First-principles data

r2SCAN gives orthorhombic Cu$_{2}$GeSe$_{3}$ [Imm2, no. 44] an energy of the cheapest swap of two unlike atoms of 1.17 eV.
r2SCAN predicts that Nb$_{16}$Co$_{15}$Ge$_{16}$ [I$\bar{4}$3m, no. 217] (elements: metals) has an energy of the cheapest swap of two unlike atoms of 4.31 eV.
r2SCAN gives PaFe$_{2}$Ga$_{2}$C [P4/mmm, no. 123] (elements: metals) an energy of the cheapest swap of two unlike atoms of 2.08 eV.
r2SCAN predicts that Na2IrN [Immm] (elements: metals) has an energy of the cheapest swap of two unlike atoms of 3.37 eV.
r2SCAN gives CsThSnP$_{3}$ [Cmcm, no. 63] (elements: metals) an energy of the cheapest swap of two unlike atoms of 2.78 eV.
r2SCAN gives YFeAl2 [Cmcm] (elements: metals) an energy of the cheapest swap of two unlike atoms of 0.49 eV.
r2SCAN+rVV10 predicts that NaTaSe2 [P63/mmc] (elements: metals) has an energy of the cheapest swap of two unlike atoms of 5.58 eV.
r2SCAN gives antiperovskite Ca$_{3}$SbN (elements: metals) an energy of the cheapest swap of two unlike atoms of 8.40 eV.